Simulation summary

Cu4Ni2Ca (1 0 1) surface (I4/mmm), 3.8 Å thick film by HISS → calculated energy gap 0.00 eV
AlSeO4F (P-1), neutral fluorine monovacancy (V_F), periodic cell with 28 atoms by DFT-HSE06 → net μ_spin per cell 1 Bohr magnetons
Hf2Sn2PtSe10 (Cm), sheet, 2 layers by rev-vdW-DF2 → calculated smallest direct gap 0.998 eV
HgTeSe2, sheet by DFT (LDA) → calculated width of the largest electronic gap close to E_F 1.384 eV, calculated energy separation between the highest filled and lowest empty states 1.384 eV